{"compound": "HfZrSn2S6Se2", "space_group": "P3m1", "system": "2 + 2 superlattice", "method": "SevenNet-l3i5+D3(BJ) (machine-learned potential)", "ΔHf [eV per atom]": -1.01}
{"compound": "ScVSi2", "space_group": "Pmn21", "method": "DFT-PBE", "ΔHf [eV per atom]": -0.60}
{"compound": "SnSe2", "system": "nanosheet", "method": "DFT-r2SCAN", "remark": "doubtful: it includes the strain energy of another functional's geometry", "ΔHf [eV per atom]": -0.41}
{"compound": "GaV2N", "space_group": "No. 194", "method": "SCAN", "remark": "doubtful: it includes the strain energy of another functional's geometry", "ΔHf [eV per atom]": -0.86}
{"compound": "In2NAs", "space_group": "No. 115", "method": "MACE-MPA-0 (machine-learned potential)", "ΔHf [eV per atom]": 0.06}
{"compound": "TiWAl2Co2", "space_group": "Imm2", "system": "1 + 1 superlattice", "method": "DFT-r2SCAN", "remark": "doubtful: it includes the strain energy of another functional's geometry", "ΔHf [eV per atom]": -0.25}
{"compound": "NbVN2", "space_group": "No. 187", "method": "DFT-PBE", "remark": "doubtful: it includes the strain energy of another functional's geometry", "ΔHf [eV per atom]": -1.06}
{"compound": "Zn3LiNaTe4", "space_group": "No. 216", "system": "(2,2) superlattice", "method": "DFT (LDA)", "ΔHf [eV per atom]": -0.49}
{"compound": "NiPdGeSi", "space_group": "No. 6", "method": "DFT-PBE", "remark": "doubtful: it includes the strain energy of another functional's geometry", "ΔHf [eV per atom]": -0.42}
{"compound": "PtIrMo6", "space_group": "No. 200", "system": "(1,1) superlattice", "method": "SCAN", "remark": "doubtful: it includes the strain energy of another functional's geometry", "ΔHf [eV per atom]": -0.13}
{"compound": "NiCoSSe", "space_group": "No. 187", "system": "(4,4) superlattice", "method": "DFT-PBE", "ΔHf [eV per atom]": -0.21}
{"compound": "HgTlPt2Mg2Si2", "space_group": "No. 156", "system": "(3,3) superlattice", "method": "PET-OMAD-S (machine-learned potential)", "ΔHf [eV per atom]": -0.37}